* In2Ga2Al3Sb7 in R3m: PBE0-1/3+SOC calculated band-gap energy 1.45 eV